Relaxed structures from a DFT study of these cases:
- an O vacancy with added H near the interface of amorphous Al2O3 on amorphous SiO2
- an O vacancy near the interface of amorphous Al2O3 on amorphous SiO2

They can include metastable forms and reference structures, such as a clean host or a free molecule. Learned potentials proposed many of the starting structures, and made any amorphous part.

A periodic cell (Al52HO147Si35, charge +2, net moment 1 μB), relaxed in r2SCAN:
235
Lattice="11 0 0 0 11 0 0 0 24.3453" pbc="T T T"
Al 5.478 1.117 0.044
O 7.142 1.641 0.017
O 1.002 2.08 0.121
Si 7.071 7.556 0.278
O 3.885 9.064 0.285
Si 8.877 5.348 0.361
O 3.154 6.109 0.408
Al 10.553 2.983 0.572
Al 5.993 4.93 0.572
O 2.269 10.869 0.695
Al 0.533 0.53 0.939
O 9.757 1.456 0.988
O 7.669 4.46 1.104
O 6.051 6.629 1.209
Al 9.876 7.867 1.232
O 8.106 8.415 1.242
O 1.762 8.318 1.576
Al 3.715 10.359 1.578
O 5 0.591 1.695
O 2.844 3.236 1.668
O 9.474 6.143 1.68
Al 2.417 6.681 1.838
O 5.48 4.133 2.042
Al 8.481 1.289 2.199
O 10.968 3.628 2.207
O 10.493 8.638 2.634
O 7.431 10.928 2.596
O 0.588 0.099 2.699
O 1.283 5.6 2.735
Al 4.146 3.442 2.817
Al 7.456 9.192 2.837
Al 1.62 3.745 2.889
Al 7.16 4.214 2.912
Al 10.417 5.226 2.866
Al 5.442 6.93 2.919
Al 1.2 9.414 2.935
O 7.169 2.37 3.041
O 5.85 8.589 2.962
Al 5.938 0.992 3.241
O 3.672 6.718 3.182
O 3.081 10.012 3.173
O 9.548 1.509 3.575
O 8.833 4.279 3.697
O 4.545 2.118 3.876
O 6.364 5.666 3.88
O 1.646 2.278 3.99
O 3.062 4.223 4.028
Al 0.2 1.252 4.092
O 8.404 8.532 4.149
O 10.183 6.272 4.232
Al 10.197 8.036 4.363
O 0.948 8.716 4.562
Al 3.072 5.893 4.688
Al 3.88 10.31 4.702
O 5.582 10.916 4.665
Al 8.909 2.631 4.793
Al 3.137 2.283 5.042
Al 9.099 5.277 5.298
O 10.996 0.136 5.55
O 10.586 2.788 5.459
O 2.864 0.517 5.579
O 8.195 1.158 5.64
O 3.521 8.817 5.612
O 4.379 5.728 5.79
Al 6.181 5.975 5.757
Al 7.941 8.183 5.868
O 8.225 3.759 5.99
O 7.943 6.377 5.966
O 1.942 6.563 6.015
Al 1.831 8.334 5.997
Al 6.595 0.076 6.196
O 6.088 7.755 6.152
O 9.86 8.058 6.17
Al 9.373 10.94 6.306
O 7.963 9.888 6.387
Al 1.454 0.135 6.599
O 3.43 3.058 6.606
O 10.287 5.326 6.636
O 6.473 1.703 6.913
Al 10.828 3.701 6.92
Al 4.728 8.58 6.862
O 6.044 4.668 7.061
Al 7.112 3.31 7.235
O 5.534 10.098 7.197
Al 4.296 4.569 7.26
O 1.6 9.521 7.377
O 1.385 4.116 7.623
Al 9.849 6.846 7.571
Al 1.732 5.832 7.716
O 1.29 1.44 7.755
O 9.813 0.06 8.024
Al 2.511 2.823 8.287
O 9.974 2.975 8.333
O 3.403 5.772 8.315
O 0.467 6.889 8.407
O 8.857 8.175 8.495
O 3.987 8.747 8.486
Al 10.757 1.429 8.715
O 8.769 5.727 8.727
O 4.224 3.492 8.899
O 7.341 3.394 9.008
Al 2.436 9.39 9.033
Al 5.692 9.638 8.957
Al 8.894 9.846 9.061
O 7.281 10.449 9.258
Al 8.973 4.079 9.385
Al 7.833 7.089 9.424
O 6.257 7.945 9.594
O 5.03 0.09 9.741
Al 5.754 3.632 9.85
O 1.812 2.694 9.953
O 2.437 10.85 10.005
O 1.697 5.417 10.227
Al 3.61 5.362 10.182
Al 0.66 6.861 10.208
O 1.862 8.206 10.288
O 10.924 0.94 10.37
O 5.495 5.27 10.372
Al 6.658 0.631 10.531
O 9.555 9.834 10.665
O 9.873 4.092 10.884
O 8.314 1.147 10.965
Al 1.677 1.213 10.958
O 5.912 2.363 11.085
O 7.753 6.669 11.12
O 3.967 6.903 11.101
O 10.271 7.189 11.132
Al 5.841 6.957 11.193
Al 4.06 10.785 11.167
Si 9.646 0.306 11.283
Al 1.436 3.932 11.331
Si 2.873 7.981 11.64
O 3.277 4.109 11.671
O 3.616 9.318 11.947
O 5.819 10.877 11.959
O 3.157 0.993 12.096
O 7.633 3.915 12.129
Si 9.034 7.008 12.138
O 0.957 2.301 12.288
Si 9.209 4.217 12.383
Si 6.457 2.938 12.573
O 0.868 4.887 12.691
O 1.919 7.326 12.738
O 10.17 0.506 12.797
O 6.016 7.743 12.768
O 9.255 5.684 13.033
O 8.577 8.196 13.124
O 5.338 3.884 13.256
Si 3.725 4.02 13.265
Si 10.775 1.916 13.382
O 9.703 3.096 13.399
Si 6.118 0.216 13.523
O 6.864 1.675 13.497
Si 1.635 5.95 13.598
Si 3.281 1.104 13.748
Si 7.083 8.37 13.805
O 3.174 2.691 14.034
O 3.106 5.32 14.006
O 6.93 9.983 14.119
O 4.683 0.47 14.221
O 2.135 0.205 14.424
O 0.734 6.39 14.834
O 0.156 1.702 14.924
O 7.036 7.692 15.274
Si 1.092 0.579 15.616
O 0.256 10.319 16.125
Si 0.068 6.45 16.287
O 9.879 5.365 16.498
O 10.448 7.921 16.555
O 1.932 1.197 16.827
Si 6.901 7.769 16.884
O 5.455 7.179 17.311
Si 10.751 9.319 17.293
O 1.228 6.145 17.354
O 7.122 9.343 17.362
O 7.869 6.662 17.565
O 8.176 1.122 17.655
O 1.772 3.589 17.785
Si 8.91 5.461 17.803
O 3.205 8.145 17.913
O 8.298 3.944 18.04
O 9.49 9.925 18.076
Si 8.003 10.516 18.121
Si 1.981 2.051 18.177
Si 1.935 5.098 18.337
O 3.495 5.544 18.378
Si 4.261 6.989 18.35
O 0.82 9.116 18.472
Si 8.112 2.447 18.654
O 3.417 1.865 18.909
Si 2.302 8.911 18.998
O 9.804 6.017 19.053
O 0.888 1.422 19.239
O 2.966 10.33 19.311
O 6.664 2.253 19.388
O 7.373 10.695 19.624
O 1.154 5.101 19.771
O 9.195 2.278 19.894
O 4.732 7.235 19.903
Si 3.503 0.666 19.996
Si 6.506 0.904 20.284
Si 10.713 5.606 20.323
O 2.313 8.014 20.355
O 4.993 0.448 20.467
Si 0.955 1.284 20.864
O 9.725 4.574 21.098
Si 3.674 7.535 21.104
Si 9.778 2.997 21.229
O 2.515 1.042 21.261
O 0.342 2.642 21.468
O 0.057 6.647 21.487
O 0.056 0.129 21.56
O 6.937 1.246 21.794
O 4.26 8.768 21.986
O 3.444 6.268 22.058
O 10.026 8.863 22.157
O 9.011 2.523 22.592
Si 0.091 7.73 22.639
Si 10.245 10.341 22.705
O 1.564 8.328 22.934
Si 7.989 1.338 22.978
O 8.81 10.959 23.093
O 2.581 4.056 23.223
Si 4.901 9.284 23.337
O 5.186 10.837 23.336
Si 3.537 5.338 23.364
O 5.084 4.811 23.521
O 6.281 8.47 23.623
O 7.942 6.397 23.865
H 4.176 2.128 24.053
O 9.96 4.384 24.112
O 10.531 7.285 24.106
O 0.072 10.216 24.155
Al 2.607 2.766 24.313
Al 1.95 9.213 24.337

A periodic cell (Al52HO147Si35, charge +2, net moment 1 μB), relaxed in r2SCAN:
235
Lattice="11 0 0 0 11 0 0 0 24.3453" pbc="T T T"
Al 2.508 2.769 0.025
O 0.931 2.017 0.195
Si 7.078 7.484 0.249
O 3.96 9.028 0.254
Si 8.895 5.294 0.404
O 3.118 6.098 0.391
Al 6.01 4.847 0.59
O 2.165 10.67 0.636
Al 10.499 2.927 0.728
Al 0.448 0.419 0.889
O 9.684 1.45 1.22
O 7.678 4.44 1.154
O 6.051 6.578 1.189
Al 9.873 7.868 1.156
O 8.092 8.387 1.196
Al 3.686 10.348 1.529
O 4.984 0.559 1.647
O 1.812 8.179 1.557
O 2.785 3.24 1.723
O 9.546 6.145 1.659
Al 2.418 6.545 1.882
O 5.471 4.119 2.086
O 10.937 3.593 2.319
Al 8.556 1.293 2.552
O 10.512 8.605 2.568
O 0.554 10.98 2.634
O 7.461 10.911 2.664
Al 4.126 3.422 2.833
O 1.308 5.524 2.838
Al 7.443 9.162 2.787
Al 10.37 5.217 2.944
Al 5.459 6.875 2.909
O 5.842 8.546 2.933
Al 1.227 9.31 2.851
Al 1.565 3.663 3.021
Al 7.203 4.177 2.978
O 7.16 2.341 3.056
O 3.06 9.999 3.127
Al 5.932 0.98 3.216
O 3.697 6.615 3.188
O 8.817 4.46 3.671
O 4.532 2.072 3.851
O 6.347 5.649 3.926
O 9.567 1.399 4.006
O 1.659 2.121 4.018
Al 0.306 0.985 4.052
O 3.051 4.125 4.132
O 8.405 8.43 4.053
O 10.273 6.302 4.316
Al 10.208 8.04 4.297
O 0.993 8.612 4.47
Al 3.897 10.294 4.643
O 5.577 10.857 4.611
Al 3.075 5.84 4.706
Al 3.175 2.272 5.073
Al 9.178 5.222 5.32
Al 9.343 2.372 5.472
O 10.84 3.268 5.479
O 0.244 10.937 5.519
O 3.007 0.509 5.631
O 3.576 8.806 5.564
O 4.381 5.757 5.841
Al 6.234 5.966 5.76
Al 7.896 8.248 5.762
Al 1.884 8.359 5.917
O 8.036 6.42 5.987
O 1.97 6.596 6.02
O 8.35 3.704 6.055
O 6.119 7.752 6.138
O 7.972 10.062 6.087
Al 6.503 0.065 6.183
O 9.846 8.373 6.167
Al 9.687 10.427 6.469
Al 1.601 0.14 6.637
O 6.545 1.714 6.554
O 3.437 3.063 6.663
O 10.328 5.492 6.721
O 9.442 1.23 6.794
Al 4.742 8.557 6.857
O 6.074 4.638 7.034
Al 10.926 3.909 7.075
Al 7.089 3.206 7.153
O 5.593 10.036 7.229
Al 4.312 4.6 7.288
O 1.703 9.483 7.342
Al 9.781 6.916 7.596
O 1.265 1.466 7.725
Al 1.765 5.971 7.702
O 1.482 4.254 7.756
O 10.141 10.468 8.208
Al 2.482 2.828 8.266
Al 10.49 1.303 8.366
O 10.094 3.096 8.419
O 3.413 5.877 8.375
O 0.457 6.963 8.451
O 8.763 8.122 8.526
O 4.013 8.738 8.494
O 8.707 5.693 8.749
O 7.332 3.306 8.957
O 4.227 3.631 8.965
Al 2.448 9.362 9.008
Al 5.716 9.623 8.979
Al 8.938 9.712 9.249
O 7.327 10.398 9.309
Al 8.952 4.047 9.379
Al 7.739 7.003 9.418
O 6.215 7.925 9.63
O 5.061 0.14 9.691
Al 5.811 3.641 9.843
O 2.433 10.846 9.942
O 1.92 2.702 9.956
O 10.838 1.026 10.208
Al 3.715 5.327 10.164
Al 0.629 6.924 10.225
O 1.676 5.451 10.34
O 1.893 8.2 10.315
O 5.593 5.286 10.396
Al 6.673 0.652 10.504
Al 1.58 1.194 10.823
O 8.293 1.258 10.901
O 9.777 4.157 10.916
O 9.498 9.884 10.868
O 5.902 2.408 11.116
O 7.766 6.729 11.149
O 3.982 6.851 11.142
Al 4.046 10.85 11.093
Si 9.633 0.433 11.228
Al 5.854 6.973 11.238
O 10.292 7.291 11.189
Al 1.512 3.861 11.288
Si 2.946 8.003 11.62
O 3.306 4.121 11.692
O 3.728 9.329 11.831
O 5.815 10.92 11.929
O 3.057 0.967 12.053
O 0.932 2.386 12.232
Si 9.032 7.091 12.163
O 7.59 3.966 12.26
Si 9.158 4.299 12.41
O 0.936 5.113 12.493
Si 6.434 2.94 12.616
O 10.146 0.657 12.744
O 2.044 7.46 12.837
O 5.992 7.741 12.811
O 9.275 5.765 13.051
O 8.552 8.251 13.165
O 5.311 3.852 13.343
Si 3.715 3.991 13.287
Si 10.774 2.015 13.368
Si 6.081 0.225 13.504
O 6.857 1.667 13.517
O 9.79 3.266 13.451
Si 1.719 6.073 13.605
Si 3.211 1.079 13.698
Si 7.055 8.389 13.836
O 3.091 2.671 14.001
O 3.082 5.293 14.03
O 6.859 9.994 14.14
O 4.63 0.486 14.163
O 2.085 0.176 14.4
O 0.679 6.331 14.762
O 0.167 1.742 14.896
O 7.015 7.692 15.288
Si 1.055 0.583 15.596
O 0.189 10.347 16.118
Si 0.029 6.429 16.243
O 9.82 5.374 16.419
O 10.461 7.92 16.481
O 1.904 1.192 16.803
Si 6.869 7.765 16.896
O 1.206 6.088 17.272
O 5.433 7.139 17.303
Si 10.723 9.306 17.271
O 7.073 9.34 17.364
O 8.209 1.096 17.609
O 7.857 6.675 17.567
Si 8.873 5.443 17.746
O 1.629 3.552 17.808
O 8.241 3.936 17.923
O 3.16 8.053 17.882
O 9.448 9.859 18.068
Si 7.98 10.508 18.106
Si 1.873 2.011 18.179
Si 1.893 5.065 18.305
O 3.469 5.463 18.303
Si 4.229 6.912 18.325
O 0.797 9.066 18.436
Si 8.068 2.449 18.569
O 3.297 1.871 18.936
O 9.801 5.95 18.982
Si 2.287 8.869 18.956
O 0.779 1.31 19.191
O 6.574 2.241 19.194
O 2.966 10.298 19.172
O 7.327 10.729 19.591
O 9.117 2.368 19.839
O 1.167 5.176 19.756
O 4.693 7.141 19.881
Si 3.417 0.614 19.955
Si 6.415 0.951 20.175
Si 10.706 5.65 20.288
O 2.32 8.021 20.341
O 4.922 0.437 20.397
Si 0.834 1.195 20.829
O 9.773 4.618 21.116
Si 3.66 7.493 21.09
O 2.389 0.878 21.211
Si 9.752 3.032 21.186
O 0.31 2.615 21.376
O 10.995 6.793 21.361
O 10.862 0.133 21.558
O 6.818 1.451 21.635
O 4.265 8.728 21.963
O 3.417 6.247 22.073
O 9.833 8.884 22.166
O 8.96 2.565 22.524
Si 10.99 7.814 22.578
Si 9.995 10.381 22.706
Si 7.825 1.472 22.862
O 1.461 8.443 22.858
O 8.547 0.036 22.984
O 2.537 4.028 23.244
Si 4.971 9.246 23.285
O 5.265 10.796 23.292
Si 3.517 5.295 23.373
O 5.052 4.755 23.556
O 6.309 8.374 23.55
O 7.968 6.324 23.868
O 10.53 7.271 24.037
H 3.973 1.973 24.05
O 6.949 1.866 24.182
O 9.963 4.295 24.179
O 10.718 10.255 24.171
Al 5.408 1.124 24.333
Al 2.121 8.98 24.316

A periodic cell (Al52HO147Si35, net moment 1 μB), relaxed in r2SCAN:
235
Lattice="11 0 0 0 11 0 0 0 24.3453" pbc="T T T"
Al 5.495 1.275 0.043
Al 2.594 2.631 0.017
Al 2.182 8.874 0.043
H 5.199 2.916 0.147
O 0.925 2.017 0.188
Si 7.008 7.448 0.28
O 3.981 9.08 0.321
Si 8.788 5.236 0.411
O 2.985 6.121 0.355
Al 5.856 4.677 0.582
O 2.058 10.575 0.639
Al 10.487 2.905 0.697
Al 0.387 0.398 0.811
O 7.571 4.382 1.137
O 9.697 1.415 1.214
O 6.014 6.528 1.211
Al 9.79 7.802 1.198
O 8.034 8.342 1.248
Al 3.627 10.482 1.492
O 1.817 8.126 1.62
O 4.988 0.598 1.677
O 2.758 3.252 1.732
O 9.486 6.076 1.653
Al 2.384 6.487 1.913
O 5.391 4.262 2.236
O 10.893 3.576 2.296
Al 8.507 1.282 2.497
O 10.487 8.566 2.564
O 0.483 10.943 2.588
O 7.432 10.893 2.702
Al 7.388 9.139 2.82
Al 1.209 9.302 2.835
Al 4.076 3.409 2.861
O 1.257 5.49 2.864
Al 5.436 6.811 2.919
O 7.114 2.345 3.024
Al 1.516 3.625 3.014
Al 7.151 4.196 3.002
Al 10.332 5.183 2.951
O 5.81 8.486 3.014
O 3.029 10.054 3.103
Al 5.903 0.979 3.231
O 3.663 6.551 3.207
O 8.784 4.433 3.676
O 4.501 2.067 3.878
Al 0.251 0.946 3.998
O 9.524 1.408 3.972
O 1.606 2.076 4.007
O 6.392 5.678 3.979
O 8.388 8.445 4.079
O 2.974 4.083 4.169
O 10.22 6.3 4.303
Al 10.185 8.039 4.301
O 0.976 8.605 4.468
Al 3.866 10.287 4.626
O 5.547 10.855 4.627
Al 3.032 5.803 4.737
Al 3.127 2.263 5.078
Al 9.144 5.228 5.326
Al 9.325 2.4 5.428
O 10.803 3.329 5.436
O 0.206 10.929 5.491
O 2.975 0.496 5.627
O 3.547 8.803 5.563
O 4.38 5.707 5.81
Al 6.22 5.972 5.786
Al 7.872 8.252 5.784
Al 1.855 8.34 5.926
O 8.315 3.705 6.048
O 8.022 6.435 6.019
O 1.962 6.586 6.072
O 7.939 10.068 6.109
Al 6.468 0.068 6.193
O 6.093 7.748 6.191
O 9.832 8.387 6.172
Al 9.657 10.444 6.45
Al 1.562 0.138 6.615
O 6.522 1.712 6.581
O 3.436 3.032 6.668
O 10.287 5.506 6.724
O 9.435 1.256 6.756
Al 4.701 8.561 6.868
Al 10.925 3.938 7.046
O 6.071 4.644 7.059
Al 7.075 3.205 7.165
O 5.554 10.042 7.236
Al 4.306 4.588 7.28
O 1.668 9.49 7.337
Al 9.771 6.934 7.601
O 1.239 1.469 7.706
O 1.491 4.256 7.697
Al 1.788 5.969 7.812
O 10.102 10.493 8.189
Al 10.47 1.326 8.344
Al 2.468 2.839 8.266
O 3.486 5.892 8.335
O 10.082 3.121 8.392
O 0.429 6.988 8.454
O 8.729 8.136 8.519
O 3.974 8.756 8.504
O 8.684 5.709 8.762
O 7.323 3.311 8.968
O 4.216 3.617 8.955
Al 2.402 9.376 9.009
Al 5.687 9.627 8.981
Al 8.909 9.727 9.231
O 7.298 10.416 9.3
Al 8.943 4.062 9.369
Al 7.715 7.018 9.426
O 6.195 7.946 9.647
O 5.028 0.13 9.703
Al 5.785 3.658 9.841
O 1.883 2.746 9.945
O 2.394 10.862 9.947
Al 3.666 5.361 10.145
O 10.803 1.04 10.184
O 1.714 5.468 10.198
Al 0.64 6.892 10.239
O 1.863 8.219 10.311
O 5.571 5.301 10.397
Al 6.642 0.657 10.508
Al 1.554 1.246 10.811
O 9.482 9.88 10.847
O 8.266 1.242 10.923
O 9.77 4.166 10.906
O 5.881 2.405 11.104
O 3.973 6.89 11.131
Al 4.001 10.833 11.093
Si 9.621 0.427 11.218
O 7.747 6.752 11.159
O 10.283 7.262 11.195
Al 1.475 3.969 11.294
Al 5.829 6.98 11.25
Si 2.894 7.997 11.634
O 3.295 4.158 11.677
O 3.649 9.342 11.884
O 5.795 10.9 11.93
O 3.075 1.012 12.024
O 0.914 2.369 12.198
O 7.573 3.971 12.226
Si 9.023 7.079 12.171
Si 9.152 4.29 12.403
Si 6.415 2.951 12.599
O 0.887 4.952 12.645
O 10.155 0.63 12.731
O 1.968 7.382 12.784
O 5.986 7.73 12.845
O 9.233 5.751 13.064
O 8.547 8.239 13.188
Si 10.767 2.015 13.331
O 5.293 3.859 13.328
Si 3.688 4.025 13.273
O 9.703 3.196 13.423
Si 6.061 0.227 13.496
O 6.831 1.673 13.505
Si 1.643 5.987 13.591
Si 3.205 1.106 13.663
Si 7.052 8.39 13.858
O 3.084 2.688 13.989
O 3.086 5.319 14.039
O 6.844 10 14.146
O 4.611 0.493 14.16
O 2.066 0.183 14.332
O 0.733 6.414 14.83
O 0.171 1.772 14.868
O 7.023 7.729 15.339
Si 1.07 0.614 15.544
O 0.187 10.408 16.109
Si 0.09 6.489 16.292
O 9.888 5.425 16.51
O 10.496 7.971 16.561
O 1.988 1.219 16.707
Si 6.91 7.793 16.951
Si 10.757 9.384 17.29
O 1.24 6.148 17.358
O 5.489 7.154 17.396
O 7.111 9.37 17.425
O 8.206 1.138 17.617
O 7.92 6.719 17.623
O 1.721 3.583 17.716
Si 8.94 5.491 17.83
O 3.174 8.027 17.883
O 8.311 3.975 17.988
Si 1.959 2.041 18.083
O 9.487 9.931 18.105
Si 8.009 10.557 18.15
Si 1.934 5.067 18.319
O 3.51 5.468 18.363
Si 4.255 6.925 18.384
O 0.876 9.216 18.421
Si 8.111 2.478 18.6
O 3.371 1.896 18.864
Si 2.356 8.933 18.925
O 3.158 10.314 19.038
O 0.843 1.342 19.062
O 9.827 5.975 19.108
O 6.62 2.313 19.24
O 7.369 10.805 19.637
O 1.18 5.061 19.759
Si 3.5 0.632 19.876
O 9.161 2.304 19.853
O 4.666 7.199 19.943
Si 6.467 1.033 20.237
O 4.974 0.514 20.419
Si 10.754 5.551 20.373
O 2.322 8.161 20.351
Si 0.882 1.147 20.692
O 2.42 0.807 21.087
Si 3.616 7.564 21.144
Si 9.822 2.915 21.216
O 9.788 4.503 21.151
O 10.874 0.053 21.293
O 0.398 2.548 21.317
O 0.146 6.575 21.529
O 6.842 1.561 21.704
O 3.259 6.276 22.032
O 4.271 8.754 22.04
O 10.014 8.767 21.989
Si 10.047 10.293 22.471
O 9.133 2.326 22.561
Si 0.088 7.736 22.622
O 8.518 10.795 22.582
Si 7.929 1.268 22.85
O 1.548 8.37 22.909
O 2.7 3.95 23.269
Si 3.488 5.348 23.347
Si 4.976 9.34 23.349
O 5.191 10.907 23.348
O 5.089 5.119 23.479
O 6.306 8.449 23.621
O 7.961 6.343 23.881
O 10.677 10.366 23.955
O 10.54 7.344 24.088
O 9.857 4.251 24.162
O 7.236 1.46 24.283

A periodic cell (Al52HO147Si35, charge +2, net moment 1 μB), relaxed in r2SCAN:
235
Lattice="11 0 0 0 11 0 0 0 24.3453" pbc="T T T"
H 2.751 0.283 0.104
Si 7.085 7.203 0.134
O 0.995 1.99 0.25
O 4.07 8.962 0.319
Si 8.95 5.143 0.379
O 3.203 6.132 0.406
O 2.081 10.619 0.393
Al 6.069 4.596 0.583
Al 6.392 0.405 0.742
Al 0.402 0.391 0.849
Al 10.604 2.91 0.764
O 8.044 8.223 1.028
Al 9.879 7.831 1.056
O 7.758 4.277 1.184
O 6.13 6.37 1.204
O 9.775 1.449 1.253
O 1.824 8.148 1.512
O 9.57 6.09 1.587
O 2.774 3.336 1.73
O 5.077 0.325 1.857
Al 2.405 6.507 1.863
Al 4.416 9.739 1.95
O 5.532 3.981 2.144
O 7.654 10.795 2.056
O 10.908 3.618 2.35
Al 8.591 1.247 2.508
O 10.477 8.568 2.508
Al 7.468 9.105 2.549
O 5.726 8.58 2.598
O 0.648 10.895 2.58
O 1.266 5.564 2.839
Al 5.426 6.791 2.813
Al 1.287 9.234 2.829
Al 4.082 3.448 2.855
Al 10.359 5.25 2.949
Al 1.531 3.678 3.016
Al 7.236 4.168 2.989
O 3.68 6.602 3.181
O 3.133 9.797 3.161
O 7.232 2.263 3.253
O 8.82 4.477 3.674
O 6.338 5.673 3.873
O 8.247 8.44 3.945
Al 0.34 0.875 3.996
O 9.594 1.297 3.974
O 1.612 2.092 3.974
O 4.461 2.232 4.05
Al 5.981 1.456 4.221
O 2.928 4.148 4.167
Al 10.171 8.07 4.239
O 10.223 6.334 4.319
O 0.999 8.549 4.442
Al 2.968 5.868 4.747
Al 3.82 10.262 4.716
O 5.544 10.782 4.687
Al 3.006 2.321 5.119
Al 9.143 5.248 5.324
Al 9.402 2.359 5.403
O 10.851 3.314 5.445
O 0.253 10.914 5.508
O 2.946 0.513 5.631
Al 6.177 5.983 5.702
Al 7.88 8.229 5.72
O 3.492 8.794 5.663
O 4.361 5.727 5.752
O 7.951 6.415 5.91
O 6.508 1.687 6.046
O 8.342 3.65 5.978
Al 1.778 8.301 5.98
O 9.793 8.526 5.984
O 6.048 7.768 6.136
O 7.912 10.03 6.119
O 1.925 6.562 6.155
Al 6.458 10.922 6.272
Al 9.666 10.382 6.419
Al 1.571 0.088 6.673
O 9.39 1.212 6.73
O 3.449 3.013 6.682
O 10.213 5.487 6.769
O 6.047 4.553 6.895
Al 7.056 3.141 7.002
Al 10.938 3.938 7.048
Al 4.652 8.486 6.955
Al 4.295 4.601 7.221
O 5.479 10.017 7.308
O 1.615 9.445 7.407
O 1.231 1.454 7.702
O 1.516 4.231 7.662
Al 9.773 6.715 7.917
Al 1.833 5.92 8.017
O 10.062 10.46 8.178
Al 10.459 1.287 8.326
Al 2.467 2.817 8.263
O 3.614 5.952 8.263
O 10.068 3.087 8.363
O 8.706 8.052 8.522
O 0.397 6.857 8.638
O 3.927 8.754 8.586
O 7.254 3.158 8.814
O 8.562 5.605 8.802
O 4.212 3.649 8.934
Al 2.34 9.316 9.111
Al 5.619 9.631 9.062
Al 8.882 9.676 9.235
O 7.268 10.404 9.29
Al 8.874 3.931 9.353
Al 7.613 6.967 9.431
O 5.017 0.223 9.684
O 6.145 7.949 9.655
Al 5.789 3.633 9.786
O 1.919 2.696 9.937
O 1.881 5.381 9.942
O 2.355 10.845 9.98
Al 3.776 5.356 10.067
O 10.806 1.056 10.162
O 5.656 5.308 10.3
O 1.87 8.109 10.424
Al 6.643 0.696 10.496
Al 0.688 6.694 10.503
Al 1.525 1.24 10.845
O 8.27 1.32 10.844
O 9.428 9.93 10.848
O 9.706 4.151 10.872
O 5.879 2.459 11.102
O 10.218 7.343 11.119
Al 3.993 10.902 11.081
Si 9.604 0.477 11.184
Al 1.565 3.988 11.194
O 3.995 6.794 11.195
O 7.71 6.774 11.165
Al 5.834 6.999 11.291
O 3.311 4.132 11.665
Si 2.998 7.999 11.667
O 3.844 9.306 11.675
O 5.796 10.981 11.917
O 2.97 0.93 12.103
Si 9.008 7.133 12.143
O 0.915 2.527 12.199
O 7.54 4.026 12.246
O 0.964 5.478 12.151
Si 9.115 4.329 12.38
Si 6.378 3.011 12.613
O 10.174 0.723 12.675
O 5.976 7.791 12.846
O 9.262 5.793 13.006
O 2.183 7.604 12.991
O 8.547 8.286 13.16
Si 10.77 2.089 13.329
O 5.259 3.929 13.337
Si 3.65 4.008 13.273
O 9.738 3.298 13.426
Si 6.071 0.274 13.492
O 6.806 1.738 13.51
Si 1.625 6.156 13.506
Si 3.191 1.075 13.744
Si 7.061 8.45 13.841
O 3.097 2.667 14.004
O 2.894 5.248 13.986
O 6.891 10.063 14.111
O 4.618 0.471 14.162
O 2.099 0.204 14.524
O 0.555 6.387 14.655
O 0.15 1.77 14.85
O 7.021 7.777 15.3
Si 1 0.641 15.645
Si 10.975 6.496 16.164
O 0.161 10.38 16.151
O 9.794 5.408 16.396
O 10.369 7.971 16.451
O 1.73 1.294 16.9
Si 6.876 7.857 16.904
O 1.207 6.221 17.163
O 5.419 7.312 17.325
Si 10.689 9.32 17.287
O 7.102 9.423 17.376
O 7.816 6.712 17.549
O 8.162 1.166 17.66
O 1.78 3.727 17.709
Si 8.841 5.487 17.718
O 8.187 3.991 17.944
O 3.257 8.393 18.021
O 9.461 9.94 18.119
Si 1.872 2.207 18.206
Si 1.917 5.247 18.228
Si 7.986 10.575 18.154
O 3.454 5.745 18.327
Si 4.252 7.164 18.395
O 0.752 8.972 18.441
Si 8.023 2.513 18.624
O 3.328 1.956 18.87
O 9.782 6.022 18.928
Si 2.211 9.008 19.078
O 0.784 1.734 19.345
O 6.564 2.283 19.33
O 2.565 10.521 19.436
O 7.336 10.768 19.645
O 1.16 5.264 19.668
O 9.104 2.451 19.857
Si 3.358 0.796 19.999
O 4.759 7.33 19.953
Si 6.358 0.938 20.232
Si 10.71 5.744 20.214
O 4.86 0.373 20.263
O 2.355 8.095 20.418
Si 0.868 1.413 20.956
O 9.812 4.73 21.08
Si 9.592 3.17 21.233
O 0.008 6.917 21.246
Si 3.715 7.626 21.166
O 2.473 1.325 21.284
O 0.198 0.074 21.577
O 0.031 2.578 21.697
O 6.585 1.289 21.78
O 3.545 6.348 22.14
O 4.248 8.918 22.071
O 9.86 8.982 22.1
O 8.478 2.96 22.396
Si 10.982 7.867 22.517
Si 10.113 10.472 22.631
O 8.8 0.385 22.726
Si 7.74 1.593 22.834
O 1.464 8.409 22.898
O 2.557 4.069 23.281
Si 3.576 5.304 23.387
O 6.168 7.828 23.368
Si 5.156 9.09 23.376
O 5.082 4.684 23.577
O 7.986 6.056 23.789
O 6.036 10.339 23.774
O 10.454 7.239 23.915
O 10.045 4.193 24.136
O 10.589 10.242 24.185
O 7.127 1.775 24.337
Al 2.613 2.708 24.336
Al 2.278 8.896 24.291
